{"formula": "RbNaPuCl6", "sg": "P-31c", "xc": "r²SCAN+rVV10 shifted to the HSE06 gap", "refractive index at long wavelengths": 1.65, "electronic permittivity": 2.72, "refractive index at 589 nm": 1.68, "birefringence at long wavelengths": 0.035, "birefringence at 589 nm": 0.044, "Abbe number": 26}
{"formula": "RhSbSe", "sg": "Pca21", "xc": "r²SCAN shifted to the HSE06 gap", "refractive index at long wavelengths": 4.16, "electronic permittivity": 17.3, "refractive index at 589 nm": 5.42, "birefringence at long wavelengths": 0.012, "birefringence at 589 nm": 0.446, "onset of direct absorption at 1 per μm [eV]": 1.58}
{"formula": "ScSe2", "sg": "#12", "xc": "r²SCAN shifted to the HSE06 gap", "refractive index at long wavelengths": 2.86, "electronic permittivity": 8.17, "refractive index at 589 nm": 3.56, "birefringence at long wavelengths": 0.415, "birefringence at 589 nm": 0.784, "onset of direct absorption at 1 per μm [eV]": 2.01}
{"formula": "MgHg2CdS4", "sg": "#121", "xc": "r²SCAN+rVV10 shifted to the HSE06 gap", "refractive index at long wavelengths": 2.43, "electronic permittivity": 5.93, "refractive index at 589 nm": 2.69, "birefringence at long wavelengths": 0.015, "birefringence at 589 nm": 0.019, "onset of direct absorption at 1 per μm [eV]": 1.76}